Computed values

Compound  Space group  System  Functional  Result
(11-20) Sc2ZrN2 surface  R-3m  film 11.2 angstroms in thickness  DFT-PBEsol  density of electronic states g(E) within roughly 0.2 eV on either side of the Fermi level 0.650 states/eV per atom
(100) CoSi surface  Pnma  film 5.3 angstroms in thickness  DFT (LDA)  density of electronic states g(E) within roughly 0.2 eV on either side of the Fermi level 1.155 states/eV per atom; spin polarization near the Fermi level -39.17 %; maximum local spin moment 0.777 Bohr magnetons
NbSeTe  R3m  2D form, N = 2 layers  DFT (LDA)  density of electronic states g(E) within roughly 0.2 eV on either side of the Fermi level 1.006 states/eV per atom
(101) Ti5WCo4 surface  P4/mmm  film 11.8 angstroms in thickness  DFT-HSE06  density of electronic states g(E) within roughly 0.2 eV on either side of the Fermi level 0.735 states/eV per atom